First-principles data

SnSb$_{2}$S$_{2}$Te$_{2}$ in R3m, rhombohedral (+2.4% uniaxial strain along [1-100], other dimensions held) was studied in DFT (LDA), where its calculated band gap equals 0.00 eV.
Within PET-OMAD-S (machine-learned potential), PdCuZn2 in P4/mmm is found to have a volume of 13.1 Å³ per atom.